Calculated properties

| crystal | space group | functional | elastic constant C44 [GPa] | Poisson's ratio (Hill average) | longitudinal speed of sound in a polycrystal [km/s] | transverse speed of sound in a polycrystal [km/s] | elastic Debye temperature [K] | experimental value |
|---|---|---|---|---|---|---|---|---|
| Ag | Fm-3m | DFT (r2SCAN) | 45.96 | 0.369 | 3.742 | 1.705 | 221.2 | C44 46.1 GPa (A1, single crystal, 298 K, adiabatic), Poisson's ratio 0.37 (fcc), longitudinal speed of sound 3.6 km/s (approximate), transverse speed of sound 1600 m/s, Debye temperature 225 K (fcc) |